First-principles data

* La2Ir3Ga in R-3m: DFT-r2SCAN DOS within ~0.4 eV of EF 0.513 states/eV per atom
* W2IrRh in I4/mmm, neutral Ir vacancy, 32-atom cell: DFT-PBEsol DOS within ~0.4 eV of EF 0.588 states/eV per atom
* Hf2TiRh2NiAl3 in Amm2: r²SCAN+SOC DOS within ~0.4 eV of EF 0.464 states/eV per atom
* Cu3In in C2/m, Ga-on-In substitution, substituted fraction x = 1/8: DFT-PBEsol DOS within ~0.4 eV of EF 0.283 states/eV per atom
* 1T-NbTe2: optB86b-vdW DOS within ~0.4 eV of EF 0.617 states/eV per atom
* Hf2TiV2S10 in P-3m1: vdW-DF-C09 DOS within ~0.4 eV of EF 0.378 states/eV per atom, spin polarisation near the Fermi level 63.28 %, maximum local spin moment 1.171 Bohr magnetons
* GeSi3C3Sn in P1, neutral Sn self-interstitial, 32-site supercell: optB86b-vdW DOS within ~0.4 eV of EF 0.150 states/eV per atom
* ZrMoAl6 in P4/mmm: r²SCAN+D3(BJ) DOS within ~0.4 eV of EF 0.316 states/eV per atom
* LaMn2Al2C in P4/mmm, neutral Al interstitial, 24-atom cell: DFT-PBEsol DOS within ~0.4 eV of EF 0.545 states/eV per atom, spin polarisation near the Fermi level -7.64 %, total magnetic moment per cell 5.406 Bohr magnetons, maximum local spin moment 1.239 Bohr magnetons
* Zr4PtCu in P4/mmm, Co-on-Pt substitution, substituted fraction x = 1/4: HSE03 DOS within ~0.4 eV of EF 0.580 states/eV per atom, spin polarisation near the Fermi level -1.37 %, total magnetic moment per cell 1.285 Bohr magnetons, maximum local spin moment 1.876 Bohr magnetons
* Ca2La3Sn3 in P63/mcm, neutral La vacancy defect, 32-site supercell: vdW-DF-cx DOS within ~0.4 eV of EF 0.517 states/eV per atom
* Zr4CN3 in P-1: HISS DOS within ~0.4 eV of EF 0.233 states/eV per atom
* Ti3Zn3N in Fd-3m, Mg-on-Zn substitution (6-fold site), substituted fraction x = 1/12: HSE12s DOS within ~0.4 eV of EF 0.527 states/eV per atom
* NbMoSSe3 in Pmm2: HSE06+D3(BJ) DOS within ~0.4 eV of EF 0.324 states/eV per atom
* Zr2TaNb2Fe in C2/m: TPSS DOS within ~0.4 eV of EF 0.900 states/eV per atom
* TiFePt14 in P4/mmm: DFT-PBEsol DOS within ~0.4 eV of EF 1.060 states/eV per atom, spin polarisation near the Fermi level -1.86 %, maximum local spin moment 3.235 Bohr magnetons
* Ca2RhPdSn4 in Amm2, neutral antisite Ca on the Rh sublattice, 32-site supercell: DFT-HSE06 DOS within ~0.4 eV of EF 0.331 states/eV per atom
* Pd3Ni7 in C2/m: DFT-r2SCAN DOS within ~0.4 eV of EF 1.152 states/eV per atom, spin polarisation near the Fermi level -76.11 %, maximum local spin moment 0.861 Bohr magnetons
* Ti5Cu3Al2 in P3m1, neutral Cu vacancy defect (site 3 of 3), 40-site supercell: DFT-r2SCAN DOS within ~0.4 eV of EF 0.787 states/eV per atom
* Ag7Sn3 in C2/m: WC DOS within ~0.4 eV of EF 0.319 states/eV per atom
* ordered Ge0.75Si0.25C in Pm: DFT-r2SCAN DOS within ~0.4 eV of EF 0.219 states/eV per atom
* Sr2Cu7AgAs4 in Cc, dopants far apart: DFT (LDA) DOS within ~0.4 eV of EF 0.248 states/eV per atom
* B20 PdAl, Cu-on-Al substitution, substituted fraction x = 1/16: r²SCAN+rVV10 DOS within ~0.4 eV of EF 0.320 states/eV per atom
* CrCo2Ni9 in P4/mmm: vdW-DF2 DOS within ~0.4 eV of EF 1.453 states/eV per atom, spin polarisation near the Fermi level -32.54 %, maximum local spin moment 1.633 Bohr magnetons
* VCr2Mn3 in P4/mmm, neutral Mn vacancy defect (next to 4 Cr and 4 V), 24-site supercell: SG4 DOS within ~0.4 eV of EF 1.238 states/eV per atom
* LaCoGa6 in P4/mmm, Ge-on-Ga substitution (next to 2 Co and 3 Ga), substituted fraction x = 1/24: DFT-r2SCAN DOS within ~0.4 eV of EF 0.377 states/eV per atom
* La2Ni4GeP3 in P-4m2: MS1 DOS within ~0.4 eV of EF 0.508 states/eV per atom
* Sr2Ir3Rh in R-3m, neutral Ir vacancy defect, 24-site supercell: DFT-r2SCAN DOS within ~0.4 eV of EF 0.918 states/eV per atom
* TaSi2 in P3212, Sr-on-Ta substitution, substituted fraction x = 1/9: DFT-r2SCAN DOS within ~0.4 eV of EF 0.265 states/eV per atom
* Hf3ZrTi2N6 in P4/mmm, neutral antisite Zr on the Ti sublattice, 48-site supercell: DFT-PBEsol DOS within ~0.4 eV of EF 0.370 states/eV per atom
* TaPtSi in Pnma: DFT-PBEsol DOS within ~0.4 eV of EF 0.521 states/eV per atom
* Nb2Mo2S7Se in Pm: GFN1-xTB (tight binding) DOS within ~0.4 eV of EF 0.646 states/eV per atom